Simulation summary

formula & space group & system & functional & remark & result & measured \\
\hline
In5P4As & I-4 & (100) surface, 18.7 Å film & AM05 & doubtful: it includes the strain energy of another functional's geometry & surface formation energy 0.82 J/m^2 & - \\
CaZnP & C2/m, No. 12 & - & HSEsol & - & theoretical bandgap energy 1.08 eV & - \\
Pt$_2$CuIn & I4/mmm, No. 139 & - & DFT (LDA) & - & theoretical bandgap energy 0.00 eV & - \\
MnCo$_3$Al$_4$ & P4/mmm, No. 123 & (110) facet, d$_{slab}$ = 4.0 Å & WC & - & N(E) within ~0.2 eV of E$_F$ 1.158 states/eV per atom; maximum spin magnetic moment on a single atom 3.129 μB & - \\
Fe$_3$Pt$_2$ & - & slab cut parallel to the (001) plane, slab thickness ca. 9 Å, Miller indices {100} in the underlying cubic lattice, Mn substitution at the outermost Fe positions & DFT (LDA) & - & magnetic moment per atom 2.20 μB per atom & - \\
Cs2CaCl2I2 & I4/mmm & - & PET-OMat-S (machine-learned potential) & - & ΔH$_f$ -2.08 eV/atom & - \\
KAs2 & C2/m & - & DFT-r2SCAN & - & ΔH$_f$ -0.46 eV/atom & KAs2 (phase not stated): formation enthalpy = -127.2 kJ/mol (298 K) \\
Ta$_5$Nb$_2$Ni$_6$ & R$\bar{3}$m, No. 166 & (10$\bar{1}$1) facet, d$_{slab}$ = 12.5 Å & DFT-r2SCAN & - & ⟨d$_{NN}$⟩ 2.525 Å; slab thickness between the outermost nuclei 11.78 Å; closest atom–atom distance 2.342 Å & - \\
ordered Ga$_{0.25}$Al$_{0.75}$As & R3m, No. 160 & neutral Ga on the Al site (Ga$_{Al}$) (site 1 of 3), -2% equibiaxial strain in (0001) ∥ cubic {111}, supercell size: 32 atoms & HSE06@PBE & - & theoretical widest gap in the density of states around E$_F$ 1.841 eV; theoretical ε(lowest unoccupied) − ε(highest occupied) 1.841 eV & undoped Ga0.25Al0.75As (alloy, F-43m): band gap = 2.0 eV (300 K, indirect, Schottky barrier photoresponse) \\
VNiGe & P2$_1$/m, No. 11 & (010) facet, d$_{slab}$ = 6.1 Å & DFT (LDA) & - & N(E) within ~0.2 eV of E$_F$ 0.978 states/eV per atom & - \\
WCoGe & P31m & Sb substituting for Ge (9-fold site), 1 in 9 & MACE-MPA-0 (machine-learned potential) & - & substitutional energy 1.02 eV & - \\
Mg$_4$Pt$_2$PdAu & R$\bar{3}$m, No. 166 & neutral Mg monovacancy (V$_{Mg}$) (14-fold site), 32-site supercell, all Δμ = 0 relative to the elemental phases & rev-vdW-DF2 & doubtful: it includes the strain energy of another functional's geometry & formation energy 2.54 eV & - \\